Simulation summary

With rev-vdW-DF2, we obtain for an ordered monolayer of the thiol C18H38S (R-SH → RS* + H*, R = octadecyl, H* on a surface anion) on bare hexagonal La2O3(0001) (3.74 molecules per nm², 2 per cell) (remark: this kind of calculation missed its lab check; such tilts were far too large; includes a rearrangement of the surface) a mean tilt of the tails from the surface normal of 47.5 degrees.